Simulation summary

zircon-type HfO4Si, Be at the Hf position | r2SCAN with HSE06 band edges + a polaron self-interaction correction | zero-phonon transition energy for electron capture by the q = -1 defect 5.25 eV | structural relaxation energy after a defect of charge -1 captures an electron 1.31 eV | average phonon energy for electron capture in charge state -1 81 meV | S (Huang–Rhys, lower bound) for e⁻ capture at q = -1 16.3 | classical energy barrier to non-radiative electron capture by the defect in charge state -1 2.95 eV | photoluminescence linewidth at room temperature for recombination of a conduction-band electron with the defect in charge state -1 0.80 eV